| compound | space group | case | functional | ionization energy [eV] | lab value |
|---|---|---|---|---|---|
| Sb4S3Te3 | C2/m | two-dimensional structure, 1 layer | r2SCAN+D3(BJ) | 5.34 | - |
| Rb2Cs2Se3S3 | Cm | (010) surface, 15.9 Å film | GGA-PBE | 4.43 | - |
| LiInS2 | R3m | (11-20) surface, 3.8 Å film | HSE06@PBE | 7.08 | - |
| low cristobalite (SiO2) | - | (001) surface, 7.0 Å film | r2SCAN+D4 | 8.40 | SiO2 (amorphous): ionisation energy 9.4 eV |
| Sn3Si2CGe4 | Imm2 | (100) surface, 4.0 Å film | GGA-PBEsol | 4.67 | - |
| orthorhombic MgSiN2 | Pna2_1 | (100) surface, 13.3 Å film | GGA-PBE | 4.78 | - |
| Rb2SnF6 | P-3m1 | (10-10) surface, 21.4 Å film | GGA-PBE | 7.40 | - |
| RbLaS2 | R-3m | (11-20) surface, 8.5 Å film | rVV10 | 4.46 | - |